KCsMg2As2 (P4mm) was studied in rMGGAC, where its electron effective mass equals 0.25 m₀.
YHgNS (R-3m, rhombohedral) was studied in HSE06+D3(BJ), where its electron effective mass equals 0.23 m₀.
Within r2SCAN+D3(BJ)-ATM, K4AuHCl2 (P2/m) is found to have an electron effective mass of 0.54 m₀.
LiLaPtSn (F-43m, cubic) was studied in rMS-RPBEl (remark: doubtful), where its electron effective mass equals 0.53 m₀.
Within r²SCAN, Tl2CdPbBr6 (R3, rhombohedral) is found to have an electron effective mass of 0.41 m₀.
Within r²SCAN, Ga6AlP3As4 (R3m) is found to have an electron effective mass of 0.20 m₀.
InGa7Se6S2 (P3m1) was studied in rVV10, where its electron effective mass equals 0.08 m₀.
Within HSE03, AlTlSb2 (I-42d, tetragonal) (remark: doubtful: the gap is so narrow that the bands may be inverted) is found to have an electron effective mass of 0.01 m₀.
Within r²SCAN, Sr4Mg4SiGe3 (Pm, monoclinic) (remark: doubtful: the gap is so narrow that the bands may be inverted) is found to have an electron effective mass of 0.30 m₀.
Ca3BPO3 (P63/mmc, hexagonal) was studied in r²SCAN (remark: doubtful), where its electron effective mass equals 0.92 m₀.
SrGe2Se3 (P-3m1, trigonal) was studied in r²SCAN, where its electron effective mass equals 0.21 m₀.
Within rev-vdW-DF2, Pb6S5Te (C2/m, monoclinic) (remark: doubtful) is found to have an electron effective mass of 0.15 m₀.
Within HSE, K2Li2ThS4 (C2/m, monoclinic) (remark: doubtful) is found to have an electron effective mass of 0.82 m₀.
Within OFR2, NaH3N3C3O3Cl (R3m, rhombohedral) (remark: doubtful) is found to have an electron effective mass of 5.20 m₀.
ZrHgSe2 (R-3m, rhombohedral) was studied in LAK, where its electron effective mass equals 0.39 m₀.
CaSb2SnO6 (R3) was studied in r²SCAN (remark: doubtful), where its electron effective mass equals 0.64 m₀.
Within mTASK, YSc2InN4 (P-42m) is found to have an electron effective mass of 0.31 m₀.
Within LDA, CdZn2S3 (I-4m2, tetragonal) (under biaxial strain of +0.75% in the (001) plane) is found to have an electron effective mass of 0.14 m₀.
Within r²SCAN, Cu2InGaTe4 (I-42m, tetragonal) (remark: doubtful: the gap is so narrow that the bands may be inverted) is found to have an electron effective mass of 0.16 m₀.
LaBiO2S (P21/m) was studied in r2SCAN+D4, where its electron effective mass equals 0.87 m₀.
Cs2KIn2I5 (C2/m, monoclinic) was studied in rev-vdW-DF2, where its electron effective mass equals 0.74 m₀.
BeHg2Te3 (Cmc21) was studied in optPBE-vdW (remark: doubtful: the gap is so narrow that the bands may be inverted), where its electron effective mass equals 0.03 m₀.
Ag2WSe4 (I-42m, tetragonal) was studied in BEEF-vdW (remark: doubtful: it relaxed to a cell whose proportions differ from the given one's by over 8%), where its electron effective mass equals 1.87 m₀.
Within HISS, Li2Cu2TiS4 (I-42m) (remark: doubtful) is found to have an electron effective mass of 2.83 m₀.
Within HSE, Cs5AuSOSe (P4mm, tetragonal) is found to have an electron effective mass of 0.47 m₀.
InGaSTe (P-3m1) was studied in r2SCAN+D3(BJ) (remark: doubtful: the gap is so narrow that the bands may be inverted), where its electron effective mass equals 0.13 m₀.
Within LMBJ, InGaBP3 (Imm2, orthorhombic) is found to have an electron effective mass of 0.43 m₀.
AlB4N5 (I-4, tetragonal) was studied in PBEsol+D3, where its electron effective mass equals 0.41 m₀.
Within HSE, MnAlSn (I4mm, tetragonal) is found to have an electron effective mass of 0.91 m₀.
GaAlN2 (R3m, rhombohedral) was studied in mBJ, where its electron effective mass equals 0.29 m₀.
Within WC, BeCdHgS3 (P3m1) is found to have an electron effective mass of 0.12 m₀.
Within HISS, magnesium germanium arsenide (MgGeAs2) (Pna21, orthorhombic) is found to have an electron effective mass of 0.37 m₀.